Calculated properties

We ran r²SCAN on rhombohedral Al₃C₃Y in R3m, #160 and found that its calculated density is 3.88 g cm⁻³, its energy relative to competing phases is 26 meV/atom and its cohesive energy of the solid is 5.80 eV/atom.
We ran r²SCAN on Ti5Hg2C3 in R-3m and found that its calculated density is 8.14 g cm⁻³, its energy relative to competing phases is -19 meV/atom, its cohesive energy of the solid is 5.48 eV/atom and its N(E_F) is 0.37 per eV per atom.
We ran r2SCAN+U on monoclinic Cr₅Mn₂O₁₂ in Cc, #9 and found that its calculated density is 4.95 g cm⁻³.
When Na2FeO3 in P-1 is calculated with r²SCAN, the calculated density is 3.85 g cm⁻³, the energy relative to competing phases is 4 meV/atom and the cohesive energy of the solid is 4.23 eV/atom.
We ran r2SCAN+rVV10 on tetragonal O₂PbSn in P4mm, #99 and found that its calculated density is 8.11 g cm⁻³, its energy relative to competing phases is 96 meV/atom and its cohesive energy of the solid is 4.44 eV/atom.
When GdPa4N5 in P4/nmm is calculated with r²SCAN, the calculated density is 12.64 g cm⁻³, the energy relative to competing phases is 1 meV/atom, the cohesive energy of the solid is 7.13 eV/atom and the N(E_F) is 0.51 per eV per atom.
We ran r²SCAN on orthorhombic K₂Li₄Mn₃S₆ in Cmm2, #35 and found that its calculated density is 2.48 g cm⁻³, its energy relative to competing phases is 71 meV/atom and its cohesive energy of the solid is 3.68 eV/atom.
We ran r2SCAN+rVV10 on monoclinic AlCuLi₄Se₄ in P2₁, #4 and found that its calculated density is 3.90 g cm⁻³, its energy relative to competing phases is 20 meV/atom and its cohesive energy of the solid is 3.66 eV/atom.
We ran HSEsol on hexagonal S₄Se₂Sr₃Zr₃ in P6̄2m, #189 and found that its calculated density is 5.33 g cm⁻³ and its energy relative to competing phases is 257 meV/atom.
When AgNbCl6 in R3 is calculated with vdW-DF-cx, the calculated density is 3.39 g cm⁻³ and the energy relative to competing phases is 11 meV/atom.
When tetragonal H₈MgRu in I4̄, #82 is calculated with r2SCAN+rVV10, the calculated density is 2.79 g cm⁻³, the energy relative to competing phases is 125 meV/atom and the cohesive energy of the solid is 2.78 eV/atom.
When orthorhombic BrI₄Rb₅ in Amm2, #38 is calculated with r²SCAN, the calculated density is 3.21 g cm⁻³, the energy relative to competing phases is 38 meV/atom and the cohesive energy of the solid is 2.75 eV/atom.
When trigonal RbTeTl in P31m, #157 is calculated with r2SCAN+rVV10, the calculated density is 5.96 g cm⁻³, the energy relative to competing phases is 13 meV/atom and the cohesive energy of the solid is 2.68 eV/atom.
When Li3Ni2RhO6 in C2/m is calculated with r²SCAN, the calculated density is 5.34 g cm⁻³, the energy relative to competing phases is 10 meV/atom, the cohesive energy of the solid is 4.55 eV/atom and the N(E_F) is 0.22 per eV per atom.
As measured, CuLa2O4 (Cmce) has a density of 7.03 g/cm³ (single crystal, annealed in N2). When T′-CuLa₂O₄ is calculated with r²SCAN, the calculated density is 6.69 g cm⁻³, the energy relative to competing phases is -8 meV/atom and the cohesive energy of the solid is 6.18 eV/atom.
When triclinic Fr₃NiO₆ in P1̄, #2 is calculated with r2SCAN+U, the calculated density is 5.53 g cm⁻³ and the energy relative to competing phases is 15 meV/atom.